Simulation summary

Br6 K3 Na1 V1 (No. 166) by r²SCAN+U+rVV10 shifted to the HSE06 gap => refractive index extrapolated to infinite wavelength 1.68, high-frequency dielectric constant ε∞ 2.84, real refractive index (589 nm) 1.71, long-wavelength birefringence 0.001, birefringence (λ = 589 nm) 0.002, νd 33
Al2 Bi4 Sr3 (No. 15) by r²SCAN shifted to the HSE06 gap+SOC => refractive index extrapolated to infinite wavelength 4.22, high-frequency dielectric constant ε∞ 17.8, real refractive index (589 nm) 3.97, long-wavelength birefringence 0.871, birefringence (λ = 589 nm) 0.284, lowest photon energy with direct absorption coefficient α_dir ≥ 1 μm⁻¹ 0.24 eV
Cl6 Mg1 Ti1 Tl1 (No. 9) by r²SCAN+U+rVV10 shifted to the HSE06 gap => refractive index extrapolated to infinite wavelength 1.82, high-frequency dielectric constant ε∞ 3.30, real refractive index (589 nm) 1.86, long-wavelength birefringence 0.024, birefringence (λ = 589 nm) 0.030, lowest photon energy with direct absorption coefficient α_dir ≥ 1 μm⁻¹ 2.85 eV
Cl6 Na1 Sm1 Sr1 (No. 163) by r²SCAN+rVV10 shifted to the HSE06 gap => refractive index extrapolated to infinite wavelength 1.68, high-frequency dielectric constant ε∞ 2.81, real refractive index (589 nm) 1.70, long-wavelength birefringence 0.013, birefringence (λ = 589 nm) 0.013, νd 42
indium tantalate (InTaO4) (No. 65) by r²SCAN shifted to the HSE06 gap => refractive index extrapolated to infinite wavelength 2.07, high-frequency dielectric constant ε∞ 4.27, real refractive index (589 nm) 2.11, long-wavelength birefringence 0.197, birefringence (λ = 589 nm) 0.211, νd 33
CsCuPdF5 (Imma) by r²SCAN shifted to the HSE06 gap => refractive index extrapolated to infinite wavelength 1.67, high-frequency dielectric constant ε∞ 2.80, real refractive index (589 nm) 1.72, long-wavelength birefringence 0.082, birefringence (λ = 589 nm) 0.079, lowest photon energy with direct absorption coefficient α_dir ≥ 1 μm⁻¹ 2.70 eV
CsK2ReO4 (I-4) by r²SCAN shifted to the HSE06 gap => refractive index extrapolated to infinite wavelength 1.85, high-frequency dielectric constant ε∞ 3.41, real refractive index (589 nm) 1.90, long-wavelength birefringence 0.093, birefringence (λ = 589 nm) 0.091, νd 20
Cl8 Na2 Sn1 U1 (No. 10) by r²SCAN+U shifted to the HSE06 gap => refractive index extrapolated to infinite wavelength 1.79, high-frequency dielectric constant ε∞ 3.20, real refractive index (589 nm) 1.84, long-wavelength birefringence 0.109, birefringence (λ = 589 nm) 0.141, lowest photon energy with direct absorption coefficient α_dir ≥ 1 μm⁻¹ 2.71 eV
Al1 Cs3 Sb2 (No. 72) by r²SCAN+rVV10 shifted to the HSE06 gap => refractive index extrapolated to infinite wavelength 2.66, high-frequency dielectric constant ε∞ 7.05, real refractive index (589 nm) 3.05, long-wavelength birefringence 0.216, birefringence (λ = 589 nm) 0.402, lowest photon energy with direct absorption coefficient α_dir ≥ 1 μm⁻¹ 1.57 eV
Cl6 Sn1 Th1 (No. 163) by r²SCAN+rVV10 shifted to the HSE06 gap => refractive index extrapolated to infinite wavelength 1.94, high-frequency dielectric constant ε∞ 3.78, real refractive index (589 nm) 2.01, long-wavelength birefringence 0.019, birefringence (λ = 589 nm) 0.025, νd 20
Al1 Fe1 Hf1 Ir1 (No. 216) by r²SCAN shifted to the HSE06 gap => refractive index extrapolated to infinite wavelength 4.48, high-frequency dielectric constant ε∞ 20.0, real refractive index (589 nm) 5.86, lowest photon energy with direct absorption coefficient α_dir ≥ 1 μm⁻¹ 1.53 eV, theoretical absorption onset relative to the band gap 0.02 eV, lowest photon energy with direct absorption coefficient α_dir ≥ 10 μm⁻¹ 1.79 eV
F1 Mo2 O7 Sm1 (No. 13) by r²SCAN shifted to the HSE06 gap => refractive index extrapolated to infinite wavelength 1.99, high-frequency dielectric constant ε∞ 3.95, real refractive index (589 nm) 2.04, long-wavelength birefringence 0.023, birefringence (λ = 589 nm) 0.030, νd 25
Cl5 Cs2 O1 Rh1 (No. 63) by r²SCAN+rVV10 shifted to the HSE06 gap => refractive index extrapolated to infinite wavelength 1.97, high-frequency dielectric constant ε∞ 3.87, real refractive index (589 nm) 2.09, long-wavelength birefringence 0.074, birefringence (λ = 589 nm) 0.140, lowest photon energy with direct absorption coefficient α_dir ≥ 1 μm⁻¹ 2.75 eV
BiAuF6 (P41212) by r²SCAN shifted to the HSE06 gap => refractive index extrapolated to infinite wavelength 1.74, high-frequency dielectric constant ε∞ 3.04, real refractive index (589 nm) 1.79, long-wavelength birefringence 0.087, birefringence (λ = 589 nm) 0.109, νd 21
Fe1 Mn1 Te2 (No. 115) by r²SCAN+rVV10 shifted to the HSE06 gap => refractive index extrapolated to infinite wavelength 2.96, high-frequency dielectric constant ε∞ 8.75, real refractive index (589 nm) 3.71, long-wavelength birefringence 0.416, birefringence (λ = 589 nm) 1.325, lowest photon energy with direct absorption coefficient α_dir ≥ 1 μm⁻¹ 2.02 eV
LaSiP3 (P21/c) by r²SCAN shifted to the HSE06 gap => refractive index extrapolated to infinite wavelength 3.27, high-frequency dielectric constant ε∞ 10.7, real refractive index (589 nm) 3.81, long-wavelength birefringence 0.073, birefringence (λ = 589 nm) 0.382, lowest photon energy with direct absorption coefficient α_dir ≥ 1 μm⁻¹ 1.70 eV
Cs2 H2 O7 P2 (No. 15) by r²SCAN shifted to the HSE06 gap => refractive index extrapolated to infinite wavelength 1.56, high-frequency dielectric constant ε∞ 2.43, real refractive index (589 nm) 1.57, long-wavelength birefringence 0.031, birefringence (λ = 589 nm) 0.032, νd 79
γs-lithium iron silicate by r²SCAN+U shifted to the HSE06 gap => refractive index extrapolated to infinite wavelength 1.70, high-frequency dielectric constant ε∞ 2.88, real refractive index (589 nm) 1.72, long-wavelength birefringence 0.010, birefringence (λ = 589 nm) 0.011, νd 44
Cl1 O8 S2 V1 (No. 12) by r²SCAN+rVV10 shifted to the HSE06 gap => refractive index extrapolated to infinite wavelength 1.96, high-frequency dielectric constant ε∞ 3.85, real refractive index (589 nm) 2.24, long-wavelength birefringence 0.151, birefringence (λ = 589 nm) 0.346, lowest photon energy with direct absorption coefficient α_dir ≥ 1 μm⁻¹ 2.05 eV
Ba1 Bi1 F7 Zn1 (No. 14) by r²SCAN shifted to the HSE06 gap => refractive index extrapolated to infinite wavelength 1.64, high-frequency dielectric constant ε∞ 2.69, real refractive index (589 nm) 1.66, long-wavelength birefringence 0.025, birefringence (λ = 589 nm) 0.025, νd 53
F7 Ge1 Y1 (No. 4) by r²SCAN shifted to the HSE06 gap => refractive index extrapolated to infinite wavelength 1.45, high-frequency dielectric constant ε∞ 2.10, real refractive index (589 nm) 1.46, long-wavelength birefringence 0.016, birefringence (λ = 589 nm) 0.017, νd 100
Br4 Cl2 Li3 Y1 (No. 5) by r²SCAN+rVV10 shifted to the HSE06 gap => refractive index extrapolated to infinite wavelength 1.81, high-frequency dielectric constant ε∞ 3.28, real refractive index (589 nm) 1.84, long-wavelength birefringence 0.028, birefringence (λ = 589 nm) 0.031, νd 35
CsPaAs2 (R-3m) by r²SCAN+rVV10 shifted to the HSE06 gap => refractive index extrapolated to infinite wavelength 3.03, high-frequency dielectric constant ε∞ 9.19, real refractive index (589 nm) 5.06, long-wavelength birefringence 0.582, birefringence (λ = 589 nm) 2.374, lowest photon energy with direct absorption coefficient α_dir ≥ 1 μm⁻¹ 1.94 eV
angelellite (Fe4O3(AsO4)2) (No. 2) by r²SCAN+U shifted to the HSE06 gap => refractive index extrapolated to infinite wavelength 2.07, high-frequency dielectric constant ε∞ 4.26, real refractive index (589 nm) 2.15, long-wavelength birefringence 0.115, birefringence (λ = 589 nm) 0.135, νd 17; vs observed: refractive index 2.2 (angelellite, at 589 nm)